Calculated properties

- Zr4CdGeC2 (P-6m2), on the lattice of Zr4ZnGeC2: PBE avg. NN distance r_NN 2.457 angstrom, Cd-site bond length averaged over the 12 nearest neighbours 3.215 angstrom
- ordered Hf₀.₅Zr₀.₅S₂ (P2₁/m): PET-OMAD-S (machine-learned potential) cell volume per atom 19.3 A^3/atom
- Sr₂BaO₃ (P3̄m1): PBEsol (remark: doubtful) hole effective mass (harmonic mean over directions) 1.093 m₀
- Al4B3P7 (Cm), -0.5% biaxial strain in the (001) plane: PET-OMAD-S+D3(BJ) (machine-learned potential) cell volume per atom 15.7 A^3/atom